Calculated properties

[r2SCAN+rVV10] Ruddlesden-Popper-type Sr5Ti4O13 with calcium substituting for 1 of the strontium atoms in 2 formula units, stress-free, space group P1, the ideal Ruddlesden-Popper cell's axes a ≤ b (remark: not checked against measurements): unit-cell dimension a = 3.890 Å, unit cell parameter b = 3.894 Å, cell length c = 35.661 Å, volume per formula unit = 270.10 Å^3, average M–X–M angle between connected octahedra = 174.4 °, largest deviation of α, β or γ from 90° = 0.1 °
[r2SCAN+rVV10] layered hexagonal (held flat) ZnO with Cd on 25% of the cation sites, clamped to the wurtzite phase's (0001) plane at +1% biaxial strain, one quasi-random Zn36Cd12O48 cell (remark: not checked against measurements): a-axis length = 3.353 Å, c-axis length = 4.804 Å
[LDA] planar-constrained hexagonal h-ZnS with 4.17% of the cations replaced by Cd, stress-free, one quasi-random Zn46Cd2S48 cell (remark: not checked against measurements): a-axis length = 3.921 Å, c-axis length = 5.612 Å
[r2SCAN+rVV10] Mg-Hf co-doped h-BN-like AlN (8.33% Mg, 8.33% Hf of cation sites), constrained to be planar, clamped to the wurtzite phase's (0001) plane at +1% biaxial strain, one quasi-random Al40Mg4Hf4N48 cell (remark: not checked against measurements): a-axis length = 3.203 Å, c-axis length = 4.418 Å